According to ωB97M-V/SMD//B3LYP-D4, the breaking of the Si-O bond by H2O attack on Si(CH3)(OH)2-OSiH3 (a molecular model of low-k organosilicate) in aqueous media (6 further explicit waters, in pure water, associative path) (remark: this method missed its lab check) has a gas-phase electronic contribution to the activation free energy at 25 °C of 13.6 kJ mol⁻¹, a continuum solvation contribution to the Gibbs energy of activation at 25 °C of 22.9 kJ mol⁻¹, a zero-point vibrational energy (ZPVE) contribution to the Gibbs energy of activation at 25 °C of 11.0 kJ mol⁻¹, a thermal enthalpy term ΔH‡_therm of the Gibbs energy of activation at 25 °C of -7.8 kJ mol⁻¹ and an entropy term (-TΔS) of the free energy barrier at 25 °C of 64.0 kJ mol⁻¹. According to G0W0@r²SCAN + r²SCAN+rVV10 relaxation energies, the Si_S defect in CdI2-type HfS2 (remark: a charge may not be stable; a doubtful quasiparticle; not converged with the cell's size; not checked against measurements) has a (-/2-) defect level above the top of the valence band of 1.96 eV. According to r²SCAN+rVV10, the Pd_Bi defect in α-Bi2Te3 (remark: this charge state isn't settled) has a shortest Pd–Te bond length, q = +1 of 2.73 Å, a displacement of Pd from the lattice site in charge state +1 of 0.34 Å, a shortest Pd–Te bond length, q = -1 of 2.68 Å and a displacement of Pd from the lattice site in charge state -1 of 0.27 Å. According to LAK ΔSCF on r²SCAN geometries, a metal with a share of the trapped electrons at an O vacancy (charge 0) in a-In-Ga-O (cation ratio In:Ga = 1:1) (remark: not checked against measurements; a learned potential made the glass; some sites may ionize in a larger cell; some sites aren't minima in HSE06; some sites include a lasting rearrangement of the glass) has a Ga 2p BE shift vs. the defect-free film's Ga mean (average of 30 Ga sites) of -0.49 eV, a lowest shift in Ga 2p core-electron binding energy (ΔCEBE) among 30 gallium sites, measured from the gallium mean in the defect-free film of -1.10 eV, a XPS binding-energy shift of Ga 2p from the gallium average in the defect-free film (highest value among 30 sites where the probed atom is Ga) of -0.10 eV, a 1-sigma scatter of the Ga 2p core-electron binding energy shift (ΔCEBE) across 30 sites where the atom concerned is gallium of 0.24 eV, an average Ga 2p binding energy shift of the 24 Ga atoms coordinated by 3 O, with respect to the Ga average in the defect-free film of -0.48 eV and an average Ga 2p binding energy shift of the 6 Ga atoms coordinated by 4 O, with respect to the Ga average in the defect-free film of -0.56 eV. According to RPBE on r²SCAN geometries, Pd on C's site in ZrC in Fm-3m (rich limits set by the pure elements or spontaneous vacancies, ignoring other compounds) (remark: not checked against measurements) has a solution energy of Pd under Zr-rich conditions, relative to bulk Pd of 2.48 eV and a solution energy of Pd under C-rich conditions, relative to bulk Pd of 3.36 eV. According to HSE06 on r²SCAN+rVV10 geometries, polar orthorhombic (Pca21) ZrO2 with Er on 6.25% of the cation sites and compensating vacancies on 1.56% of the O sites ((001) film at 0% biaxial strain, one quasi-random Zr30Er2O63 cell, uniform polarization reversal with the polar and spacer layers swapping roles) (remark: not checked against measurements) has a switching barrier E_b of 32.9 meV per formula unit. At the optB88-vdW//rev-vdW-DF2 level, the reaction Ni(iPr-amd)2* + H* → Ni(iPr-amd)* + HiPr-amd* on Ni/Si-terminated NiSi(010) (axes b < a < c) (HiPr-amd: N,N'-diisopropylacetamidine, iPr-amd: N,N'-diisopropylacetamidinate) (remark: this method puts whole depositions too far uphill; the surface itself rearranges) shows an energy change of the surface reaction, each species adsorbed on its own of -2.18 eV. According to RPBE//r²SCAN+rVV10, the reaction I(g) → I(surface) on initially unpassivated tungsten (110) surface with iodine adsorbed to an areal density of 3.5 atoms/nm² (0.85 nm² cell) (remark: r2SCAN+rVV10 missed its lab check) has an integral reaction energy at this coverage, averaged from zero coverage of -2.92 eV. According to PBE0-D3(BJ)//ωB97X-D3(BJ), the gas-phase dissociative electron attachment e⁻ + LaCl3(NMe3) → LaCl2(NMe3) + Cl⁻ (remark: not checked against measurements) has a 0 K thermochemical threshold energy of 2.06 eV. According to ωB97M-V/C-PCM//B3LYP-D4, the CH3C(O)OOH + SiH2(NH2)2 reaction yielding CH3COOH + SiH(OH)(NH2)2 in water (undissociated molecules at 1 mol/L in pure water, no explicit solvent) (remark: checked against only a few measurements) has a Gibbs free energy change for the reaction at 25 °C of -444.6 kJ mol⁻¹. At the r2SCAN level, an extra Mn atom in amorphous fluorosilicate glass (SiOF) with 7% F (charge +1, mean over cells) (remark: not checked against measurements; the glass is a bond-switching model) shows an overall barrier to travel 10 Å from the most stable position of 0.78 eV. At the optB88-vdW//rev-vdW-DF2 level, the reaction AlH2(iPr-amd)* → AlH2* + iPr-amd* on Al-terminated NiAl(100) (iPr-amd: N,N'-diisopropylacetamidinate) (remark: this method puts whole depositions too far uphill) shows an energy change of the surface reaction, each species adsorbed on its own of -0.18 eV. At the ωB97X-D3(BJ) level, gaseous LaCl2(NHtBu) (name: (tert-butylamido)dichlorolanthanum) shows a min. La-Cl distance (centre to ligand) of 2.620 Å, a maximum La–Cl distance (central atom to ligand) of 2.640 Å, a distance between La and N of 2.259 Å, a θ(Cl–La–Cl) of 122 °, a smallest angle subtended at lanthanum by its chlorine and nitrogen neighbours of 111 ° and a largest Cl–La–N bond angle of 123 °. At the TASK on r²SCAN geometries level, zinc-blende SiC (3C, F-43m) containing 7.6×10²⁰ Zn atoms/cm³ in place of 1.56% of the C atoms (periodic array of neutral dopants, at the undoped r2SCAN lattice, no spin-orbit coupling) (remark: not checked against measurements) shows a mean energy of the minority-spin Zn p level in the conduction band (above the valence band edge) of 2.18 eV, a bottom of the minority-spin Zn p level in the conduction band (above the valence band edge) of 2.08 eV, a top of the minority-spin Zn p level in the conduction band (above the valence band edge) of 2.34 eV, a filling of the minority-spin Zn p level in the conduction band of 1.0 % and a share on Zn of the minority-spin Zn p level in the conduction band of 29 %. At the HSE06 level, the Hg_In defect in bixbyite In2O3 (on the In site with 6 O neighbours at a mean 2.19 Å, net spin 1 μB at charge 0 and 0 μB at charge -1) (remark: the host also self-traps holes; such barriers missed their lab check, and real ones can be far lower) shows a hole capture barrier from Marcus theory (initial charge state -1) of 0.15 eV. At the TASK level, N substituting for O near the a-HfO2/a-In2O3 interface (2.3 Å into the amorphous In2O3 from interface 1) (remark: one site in one model; a metastable level in HSE06; the glass itself may hold the carrier; includes a wider rearrangement of the stack; the same calculation in HSE06 missed its lab check) shows a thermodynamic charge-state transition energy (+4/+3) measured from the valence band top of amorphous In2O3 of 1.37 eV, a thermodynamic charge-state transition energy (+3/+2) measured from the valence band top of amorphous In2O3 of 0.98 eV, a thermodynamic charge-state transition energy (+2/+1) measured from the valence band top of amorphous In2O3 of 1.42 eV, a thermodynamic charge-state transition energy (+1/0) measured from the valence band top of amorphous In2O3 of 1.06 eV and a thermodynamic charge-state transition energy (0/-1) measured from the valence band top of amorphous In2O3 of 1.29 eV.